Calculations on the gas-phase ion-pair formation e⁻ + Rh(thd)(CO) → Rh(CO)⁺ + thd⁻ + e⁻ (thd: 2,2,6,6-tetramethyl-3,5-heptanedionato) with B2GP-PLYP-D3(BJ)//ωB97X-D3(BJ) (remark: not checked against measurements) yield a reaction threshold energy from thermochemistry at 0 K of 8.70 eV.

Calculations on the gas-phase dissociative ionization e⁻ + GaMe2(SMe) → GaMe2⁺ + SMe + 2 e⁻ with ωB97M-V//ωB97X-D3(BJ) (remark: not checked against measurements) yield a reaction threshold energy from thermochemistry at 0 K of 9.44 eV.

Calculations on the reaction Ru(tmm)(CO)3 → C7H5O3Ru* + H* (by C-H scission; Ru(tmm)(CO)3 = tricarbonyl(trimethylenemethane)ruthenium) at a full inhibitor layer of butylamine (bound by BuNH2 → C4H10N* + ½ H2; 2.5 per nm²) on clean Ru(0001) (in-plane cell area 1.57 nm²) with r2SCAN+rVV10 (remark: the inhibitors move aside, over an unknown barrier) yield an interatomic distance between the reacting carbon and hydrogen atoms at the transition state of 1.57 Å, an interatomic distance between the reacting hydrogen and ruthenium atoms at the transition state of 1.64 Å and an interatomic distance between the reacting carbon and ruthenium atoms at the transition state of 2.30 Å.

With one-shot HSE06 on r2SCAN+rVV10 orbitals and geometries, we obtain for a free-standing (100) film of 6 cation layers cut from β (C2/m) Ga2O3 (indexed on a 12.2 × 3.0 × 5.8 Å cell, 2×1 cell, with 2 HF taken up on each face per 35 Å² cell) (remark: not checked against measurements; sensitive to the arrangement of H; the k-mesh can miss a band edge) an EA (bulk band edge, mean of both faces) of 4.36 eV.

Calculations on the WCl₂ + F⁺ + 2e⁻ channel in the electron ionization of gas-phase WFCl₂ with PBE0-D3(BJ)//ωB97X-D3(BJ) (remark: not checked against measurements; a ground state's spin is unsure) yield a reaction threshold energy from thermochemistry at 0 K of 23.05 eV.

Calculations on polar Pca2₁ HfO₂ containing Fe on 18.8% of cation sites together with compensating O-site vacancies on 4.69% of O sites (unstressed, one Hf₂₆Fe₆O₆₁ special quasi-random structure, single-domain, long axis labelled 1, positive 3 along the polarization relative to the fluorite parent phase) with DFT-HSE06 (remark: not checked against measurements) yield a piezoelectric strain coefficient d33 of -2.5 pm/V, a piezoelectric strain coefficient d31 of -6.5 pm/V, a piezoelectric strain coefficient d32 of -1.6 pm/V, a piezoelectric strain coefficient d15 of -5.0 pm/V, a piezoelectric strain coefficient d24 of 6.3 pm/V and a film piezoelectric modulus d33,f under substrate clamping, along c of -3.99 pm/V.

Calculations on the product complex of the gas-phase reaction Hf(N(CH3)2)4 + SiH3NHSiH3 → Hf(N(SiH3)2)(N(CH3)2)3 + HN(CH3)2 (singlet; second reactant: a molecular model of an imide bridge; surface modeled: silicon nitride) with ωB97X-D3(BJ) yield a S − S(separated reactants) at 298 K and 1 bar of -218.9 J/(mol K), a r(Hf–Si) for the extra bond linking the two reactants of 3.13 Å, a Hf-Si Mayer bond order (extra bond between the reactants) of 0.14 and a Hirshfeld fragment charge (first reactant) of 0.23 e.

With r2SCAN-D4//ωB97X-D3(BJ), we obtain for the gas-phase dissociative electron attachment e⁻ + CuH(dmap) → CuH⁻ + dmap (dmap: 1-dimethylamino-2-propoxo) (remark: not checked against measurements) a reaction threshold energy from thermochemistry at 0 K of 2.20 eV.

With harmonic transition-state theory on r2SCAN+rVV10//rev-vdW-DF2, we obtain for Al(C₂H₅)₂Cl* dissociation into Al(C₂H₅)Cl* and C₂H₅* on the Al/Ni-terminated NiAl(110) surface (remark: the same calculation in rev-vdW-DF2 missed its lab check on barriers) a log10(kf/s⁻¹) at 200 °C of 9.6, a log10(kf/s⁻¹) at 300 °C of 10.0, a log10(kf/s⁻¹) at 400 °C of 10.3, a log10 of the reverse rate constant in s⁻¹ at 300 °C, per site at unit coverages of 10.1 and a log10 of the reactive uptake coefficient per gas-surface collision at T = 300 °C of 0.0.

With harmonic transition-state theory on rev-vdW-DF2, we obtain for H abstraction from N₂H₄* forming NH₂NH* and H* on Rh(111) functionalized with 1.3 acac per nm² (1.57 nm² cell, acac: acetylacetonate) (remark: this method missed its lab check on clean surfaces' barriers) a log10(kf/s⁻¹) at 200 °C of 5.0, a log10(kf/s⁻¹) at 300 °C of 6.4, a log10(kf/s⁻¹) at 400 °C of 7.5 and a log10 of the reverse rate constant in s⁻¹ at 300 °C, per site at unit coverages of 3.5.

Calculations on A15 Mo₃Pt [#223] (cell and coordinates from the r²SCAN meta-GGA) with LAK (remark: the lattice has imaginary phonons at 295 K in one or more functionals) yield a ρ₀ × λ, isotropic constant electron mean free path of 9.72 ×10⁻¹⁶ Ω m².

Calculations on gaseous Rh(hfac)(C2H4) (name: (ethylene)(hexafluoroacetylacetonato)rhodium) with ωB97M-V//ωB97X-D3(BJ) yield a lowest-energy spin multiplicity of 1.

With r2SCAN on r2SCAN+rVV10 geometries, we obtain for reacted AlMe3 (split into C2H6Al (on Ge and Si) and CH3 (on Si)) on clean p(2×2)-reconstructed Si₀.₅Ge₀.₅(100) surface with asymmetric dimers (at a coverage of 0.82/nm²) (remark: one random arrangement of the alloy; other products may be lower) an E_vac(with adsorbate) − E_vac(without adsorbate) of -0.77 eV.

With rev-vdW-DF2, we obtain for O₂* → 2 O* on EtCp-precovered Ir(111) (1.9 EtCp/nm²) (slab cell with a surface area of 1.61 nm²) (remark: not checked against measurements) a reaction energy for separately adsorbed reactants and products of -2.32 eV.

Calculations on the SiH adlayer on the Si-terminated Mo₃Si(110) surface (slab cell with a surface area of 1.35 nm²) with rev-vdW-DF2 (remark: at best metastable in rev-vdW-DF2) yield an electron work function at a surface coverage of 14.8 nm⁻² of 4.48 eV and a q_Bader per adsorbate (average, 14.8 nm⁻²) of -0.04 e.

Calculations on Si–F hydrolysis of Si(OH)₃-F (aqueous, HF-assisted) (1 M etchant, 3 more waters treated explicitly, associative channel) with ωB97M-V/C-PCM//B3LYP-D4 (remark: this method missed its lab check) yield a ΔG‡ at 25 °C (maximum rise in G from the reactants or any prior minimum) of 85.2 kJ/mol and a decadic logarithm of the Eyring–Polanyi rate per bond in s⁻¹ at 25 °C with etchant at 1 mol dm⁻³ of -2.1.